Computed values

HfPdAl2 in P4/mmm; HSE06; theoretical band gap E$_g$: 0.0 eV